Simulation summary

Cs$_2$HgPb (space group Cmcm, no. 63) by r²SCAN => density 5.70 g cm⁻³, signed distance to the hull of all other phases (positive above) 10 meV/atom, cohesive energy E$_c$ 1.48 eV/atom
B$_2$Co$_4$IrW (space group P2$_1$/m, no. 11) by r²SCAN => density 12.82 g cm⁻³, cohesive energy E$_c$ 5.91 eV/atom, density of states at the Fermi level 0.747 per eV per atom
FeSi$_3$ (space group P-1, no. 2) by r²SCAN => density 4.17 g cm⁻³, signed distance to the hull of all other phases (positive above) 120 meV/atom, cohesive energy E$_c$ 4.76 eV/atom, density of states at the Fermi level 0.15 per eV per atom
Cr$_4$O$_{12}$W (space group C2/c, no. 15) by r2SCAN+U => density 3.68 g cm⁻³, signed distance to the hull of all other phases (positive above) 21 meV/atom
GdHfLiO$_4$ (space group I-4m2, no. 119) by r²SCAN => density 7.09 g cm⁻³, signed distance to the hull of all other phases (positive above) 159 meV/atom, cohesive energy E$_c$ 6.62 eV/atom
ordered Cs$_{0.75}$Li$_{0.25}$Ge (space group Pnma, no. 62) by r²SCAN => density 4.08 g cm⁻³, signed distance to the hull of all other phases (positive above) -22 meV/atom, cohesive energy E$_c$ 2.73 eV/atom
Al$_4$Be$_{15}$O$_{21}$ (space group Cm, no. 8) by PBE0 => density 3.27 g cm⁻³, signed distance to the hull of all other phases (positive above) 47 meV/atom
CuIrTi$_6$ (space group P4mm, no. 99) by r²SCAN => density 7.10 g cm⁻³, signed distance to the hull of all other phases (positive above) 59 meV/atom, cohesive energy E$_c$ 5.18 eV/atom, density of states at the Fermi level 0.85 per eV per atom
Fe4CoB3 (space group Cmcm) by r²SCAN => density 7.30 g cm⁻³, signed distance to the hull of all other phases (positive above) 34 meV/atom, cohesive energy E$_c$ 5.47 eV/atom, density of states at the Fermi level 0.42 per eV per atom
TiMoO4F2 (space group Pm) by r2SCAN+rVV10 => density 4.26 g cm⁻³, signed distance to the hull of all other phases (positive above) 39 meV/atom, cohesive energy E$_c$ 5.81 eV/atom
F$_2$FeNaO (space group P6$_3$/mmc, no. 194) by r2SCAN+U => density 3.64 g cm⁻³
Bi3SbTe6 (space group R3m) by r2SCAN+rVV10 => density 7.29 g cm⁻³, signed distance to the hull of all other phases (positive above) 0 meV/atom, cohesive energy E$_c$ 2.78 eV/atom
MnP-type iridium monosilicide (space group Pnma, no. 62) by revTPSS => density 13.21 g cm⁻³, density of states at the Fermi level 0.38 per eV per atom; vs measured: density 13.065 g/cm³ (X-ray)
PtBe (space group P4/mmm) by r²SCAN => density 14.91 g cm⁻³, cohesive energy E$_c$ 5.51 eV/atom, density of states at the Fermi level 0.199 per eV per atom
Ba$_2$O$_6$SnTh (space group R-3, no. 148) by r²SCAN => density 7.38 g cm⁻³, signed distance to the hull of all other phases (positive above) 28 meV/atom, cohesive energy E$_c$ 6.09 eV/atom
BiLa$_2$S (space group P6$_3$/mmc, no. 194) by r²SCAN => density 6.88 g cm⁻³, signed distance to the hull of all other phases (positive above) 119 meV/atom, cohesive energy E$_c$ 5.03 eV/atom, density of states at the Fermi level 0.61 per eV per atom